Calculated properties

* cubic GaP, W substitutional on Ga (W_Ga), energetically preferred configuration in each charge state: DFT-HSE06 (remark: not checked against measurements) isotropic principal value of the elastic dipole (positive if it expands the crystal) (charge +1, Fermi level at the valence band top) 2.5 eV
* zinc-blende GaAs (F-43m), Sn substitutional on Ga (Sn_Ga), energetically preferred configuration in each charge state: DD-r2SCAN isotropic principal value of the elastic dipole (positive if it expands the crystal) (charge +1, Fermi level at the valence band top) 5.7 eV
* W (Im-3m), Nb on W's site: RPBE (remark: the same calculation in PBEsol missed its lab check) isotropic principal value of the elastic dipole (positive if it expands the crystal) 3.0 eV
* CsCl-type NiAl, In substitutional on Al (In_Al): RPBE (remark: not checked against measurements) isotropic principal value of the elastic dipole (positive if it expands the crystal) 7.4 eV